Calculated properties

At the HSE level, Pt incorporated on the Ga sublattice in zinc blende GaAs (charge 0, spin 3/2, about Td symmetry, nucleus: As with 4 Ga at 2.45 to 2.46 Å, 6.18 Å from the atom with the most spin, mean of 12 alike) (remark: the ground state is unsure) shows a ⁷⁵As nuclear quadrupole coupling constant of 5.71 MHz, an EFG asymmetry parameter η of 0.03, a spin density integrated over the atom's Voronoi cell of 0.030 electrons, an atomic s spin population ρs (PAW sphere) of 0.002 electrons and a site-projected net spin of p character (PAW sphere) of 0.016 electrons.